Computed values

Calculations on an O atom (bonded to 3 Ga; 3.60 Å from the defect) at interstitial H (charge +1; as a hydroxyl; nearest metals Zn at 2.3 Å, Ga at 2.6 Å, Ga at 2.6 Å, Zn at 2.6 Å and Zn at 2.7 Å) in amorphous Ga-Zn oxide (Ga:Zn = 1:1) with DFT-r2SCAN (remark: not checked against measurements; a learned potential made the glass; without the cell's charged background, about 0.2 eV higher per unit of positive charge; with the core hole its sign may differ) yield an initial-state O 1s core-level shift (CLS) from the mean O binding energy in the defect-free film of 0.70 eV and an initial-state contribution to the O 1s binding energy shift, referenced to the same atom with no defect present of 0.08 eV.
Calculations on an O atom (neighbours Ga at 1.90 Å (which has 4 O), Ga at 1.93 Å (4 O), Ga at 1.97 Å (4 O); 1.5 Å from the defect) at an O vacancy (charge +2; the missing O was bonded to 3 Ga; nearest metals Ga at 1.4 Å, Ga at 2.2 Å, Ga at 2.4 Å, Ga at 3.4 Å and Ga at 3.5 Å) in amorphous In-Ga oxide (In:Ga = 1:5) with DFT-r2SCAN (remark: not checked against measurements; a learned potential made the glass; the structure isn't a minimum in HSE06; includes a lasting rearrangement of the glass; without the cell's charged background, about 0.2 eV higher per unit of positive charge; with the core hole its sign may differ) yield an initial-state O 1s core-level shift (CLS) from the mean O binding energy in the defect-free film of 0.88 eV and an initial-state contribution to the O 1s binding energy shift, referenced to the same atom with no defect present of 1.53 eV.
Calculations on an O atom (bonded to 1 In and 2 Ga; 2.91 Å from the defect) at an O vacancy (charge +2; the missing O was bonded to 3 Ga; nearest metals Ga at 1.9 Å, Ga at 2.2 Å, Ga at 2.6 Å, In at 2.8 Å and Ga at 3.1 Å) in amorphous In-Ga oxide (In:Ga = 1:2) with DFT-r2SCAN (remark: not checked against measurements; a learned potential made the glass; includes a lasting rearrangement of the glass; without the cell's charged background, about 0.2 eV higher per unit of positive charge; with the core hole its sign may differ) yield an initial-state O 1s core-level shift (CLS) from the mean O binding energy in the defect-free film of 0.25 eV and an initial-state contribution to the O 1s binding energy shift, referenced to the same atom with no defect present of 0.16 eV.